DFT results

1. 4H-silicon carbide in P6₃mc, no. 186, Sb replacing C, 4H polytype, C(h) site, q = +1, no phonon-carrier scattering, directionally averaged: PBEsol (partly with r²SCAN force constants) + T-matrix and Boltzmann transport (remark: the same calculation in r2SCAN missed its lab check on dopants that give free carriers; the defect's scattering is probably a little low; from a small supercell, whose images affect the defect strongly) phononic thermal conductivity at 300 K with 1 × 10¹⁷ defects per cubic centimeter 418 W/mK, lattice thermal conductivity (LTC) with 1 × 10^18 defects/cm^3 at T = 300 K 380 W/mK, κ_lat(300 K) at a defect concentration of 1×10¹⁹ cm⁻³ 286 W/mK, lattice heat conductivity for 1 × 10²⁰ defects per cubic centimetre at 300 K 138 W/mK